Simulation summary

[r2SCAN] Si dangling bond (backed by two Ge and one Si) with N in place of the Si near the interface of HfO2/SiO2 on Si0.75Ge0.25(001) strained to Si, 0.6 Å inside Si₀.₇₅Ge₀.₂₅ from its lower (001) interface with SiO₂ (interface 4) (remark: one site in one model; shallow levels aren't counted): stable charge across the gap of Si0.75Ge0.25 = 0.00 e
[r2SCAN] Si monovacancy in the vicinity of the Si₀.₇₅Ge₀.₂₅(001)/SiO₂ interface with Si₀.₇₅Ge₀.₂₅ biaxially strained to the Si lattice parameter, 0.6 Å deep in Si₀.₇₅Ge₀.₂₅ from interface 2, site coordinated by 2 O and 2 Si (remark: one site in one model; shallow levels aren't counted; includes a wider rearrangement of the stack): stable charge across the gap of Si0.75Ge0.25 = 0.00 e